First-principles data

GGA-PBEsol run on HfZrSi2, (010) film, about 11 Å thick (on the ordered crystal's own axes), with Ta for the outermost Zr finished: E_vac − E_F = 4.48 eV
MACE-MPA-0 (machine-learned potential) run on Al3Ni [#221] finished: mixing enthalpy (reference states: Al and Ni, both in space group Fm-3m) = -221.8 meV per atom
r²SCAN run on nickel(II) telluride (NiTe) [#166], two-dimensional crystal, 3L finished: computed energy band gap = 0.00 eV
PBE0@PBE run on ordered Mg0.5Zn0.5Se(10-10) surface [#186], 7.2 Å thick layer finished: computed E_g^dir = 3.529 eV
r²SCAN run on InGa4AlN6 [#143] finished: hole effective mass (harmonic mean over directions) = 0.464 m₀, formation energy referenced to the P31m phases of Ga5AlN6 and In5AlN6 = 7.385 meV per atom
r²SCAN run on InAl3As4 [Cm], (010) surface, 4.1 Å film (remark: doubtful: it includes the strain energy of another functional's geometry) finished: surface energy σ = 0.59 J/m2
PBE+D3 run on GeSiCSn(11-20) surface [#156], 3.7 Å thick layer finished: computed E_g^dir = 0.786 eV
GGA-PBEsol run on Cu6Zn [#166] finished: cell parameter a = 2.553 angstrom, c-axis lattice parameter = 43.34 angstrom, ρ = 9.097 g/cc, average nearest-neighbor distance ⟨d_NN⟩ = 2.521 angstrom, shortest nearest-neighbor distance = 2.515 angstrom
PET-OMat-S+D3(BJ) (machine-learned potential) run on ordered In0.5Ga0.5Se [#160], two-dimensional crystal, 4L finished: cleaving energy = 0.31 J/m2
HSE run on ordered Sn2.5Ge0.5C2 [#82] finished: computed energy band gap = 0.79 eV
GGA-PBEsol run on brannerite-type cadmium metavanadate(010) surface, 7.1 Å thick layer finished: valence band maximum below the vacuum level = 7.01 eV
HSE06@PBE run on In2GaP3(010) surface [#44], 12.1 Å thick layer finished: computed E_g^dir = 1.790 eV